Calculated properties

## NiPtGeSi(011) slab (space group P21/m), spin-restricted
r2SCAN results
work function Φ: 4.7 eV

## Ba4Bi2InGaO12 (space group R-3)
r2SCAN results
magnetization M: 0.0 μB per atom